{"compound": "Nb2Pd8As", "space_group": "Immm", "method": "DFT-r2SCAN", "maximum ρλ over the transport axes [×10⁻¹⁶ Ω m²]": 48.6}
{"compound": "LiMgPaS₄", "space_group": "#74", "method": "r2SCAN + spin-orbit coupling", "spin splitting ΔE_VB [meV]": 0.00, "valence-band spin-splitting coefficient α [eV Å]": 0.00, "conduction-band spin splitting [meV]": 0.00, "conduction band spin splitting parameter α_c [eV Å]": 0.00}
{"compound": "La₅MnOs₃O₁₆", "space_group": "#2", "method": "r2SCAN+U", "mean atoms-in-molecules (AIM) basin volume for La [Å³]": 17.8, "mean atoms-in-molecules (AIM) basin volume for Mn [Å³]": 9.2, "mean atoms-in-molecules (AIM) basin volume for Os [Å³]": 10.4, "mean atoms-in-molecules (AIM) basin volume for O [Å³]": 12.3}
{"compound": "Y₅Ga₂Bi₂", "space_group": "#64", "method": "r2SCAN+rVV10", "cell volume per atom [A^3/atom]": 27.3}
{"compound": "YNi₄Sb₂", "space_group": "#136", "method": "DFT-r2SCAN", "volume-normalized absorption cross section of a small nanosphere in water (400–700 nm) [μm²/μm³]": 20, "volume-normalized absorption cross section of a small nanosphere in water (700–1350 nm) [μm²/μm³]": 6.7}
{"compound": "Fr₂InAmI₆", "space_group": "#225", "method": "DFT-HSE06", "calculated band-gap energy [eV]": 0.00}
{"compound": "Nb₂CuGa₃", "space_group": "#194", "method": "DFT-r2SCAN", "electron occupation of the 4d subshell per niobium atom": 4.3, "niobium 4d band centre (filled states only, Fermi level at zero) [eV]": -2.11, "electron occupation of the 3d subshell per copper atom": 9.7, "copper 3d band centre (filled states only, Fermi level at zero) [eV]": -3.86, "electron occupation of the 4s subshell per gallium atom": 0.9, "gallium 4s band centre (filled states only, Fermi level at zero) [eV]": -7.87}
{"compound": "SrEr₂Se₄", "space_group": "#62", "method": "r2SCAN+rVV10", "principal component of the electric field gradient at the strontium site [×10²¹ V/m²]": 0.25, "asymmetry parameter of the electric field gradient at Sr": 0.44, "magnitude of the Sr quadrupole coupling constant [MHz]": 1.86, "max. NQR freq. (Sr) [MHz]": 0.304}
{"compound": "CsTlPb₂Cl₆", "space_group": "#38", "method": "r2SCAN+rVV10", "electron DOS effective mass [m_0]": 0.88, "effective conduction band density of states (300 K) [cm⁻³]": 2.1e+19, "ΔE to next CB [eV]": 0.15, "m_h* [m_0]": 0.37, "valence band DOS mass [m_0]": 0.36, "effective density of states in the valence band at 300 K [cm⁻³]": 5.4e+18}
{"compound": "TiTeS", "space_group": "#11", "method": "DFT-HSE06", "calculated band gap including spin-orbit coupling [eV]": 0.00}
{"compound": "Ca₂Ni₃PtAs₄", "space_group": "#115", "method": "DFT-r2SCAN", "reflectance (λ = 450 nm) [%]": 36, "reflectance (λ = 550 nm) [%]": 47, "reflectance (λ = 633 nm) [%]": 59, "reflectance (λ = 650 nm) [%]": 61}
{"compound": "Ni₄RhGa₅", "space_group": "#123", "method": "DFT-r2SCAN", "ħω_p (intraband, unscreened) [eV]": 5.85, "lowest of the three principal unscreened plasma energies [eV]": 5.30, "lowest-energy plasmon [eV]": 18.46, "solar absorptance of an opaque sample [%]": 40, "VLT (10 nm film) [%]": 36, "hyperbolic bandwidth [eV]": 0.00}
{"compound": "Nb2VAlB8", "space_group": "P6/mmm", "method": "DFT-r2SCAN", "mean atoms-in-molecules (AIM) basin volume for Nb [Å³]": 11.6, "mean atoms-in-molecules (AIM) basin volume for V [Å³]": 8.1, "mean atoms-in-molecules (AIM) basin volume for Al [Å³]": 4.2, "mean atoms-in-molecules (AIM) basin volume for B [Å³]": 8.6}
{"compound": "Ti₄AuAlN₂", "space_group": "#187", "method": "DFT-r2SCAN", "reflectance (λ = 450 nm) [%]": 53, "reflectance (λ = 550 nm) [%]": 53, "reflectance (λ = 633 nm) [%]": 51, "reflectance (λ = 650 nm) [%]": 52}
{"compound": "SrYPd2", "space_group": "P4/mmm", "method": "DFT-r2SCAN", "plasma frequency ω_p [eV]": 4.96, "Fermi-surface rms average of v_F [×10⁵ m/s]": 6.39, "product of electrical resistivity ρ and carrier mean free path λ [×10⁻¹⁶ Ω m²]": 14.0, "smallest intraband plasma frequency [eV]": 4.81, "max. plasma freq. [eV]": 5.03, "ρλ product along the best axis [×10⁻¹⁶ Ω m²]": 13.9}
{"compound": "Mg₃Ni₄Ga₂", "space_group": "#12", "method": "DFT-r2SCAN", "interband contribution to ε_2 at 3 eV": 10, "interband contribution to ε_2 at 5 eV": 5.8}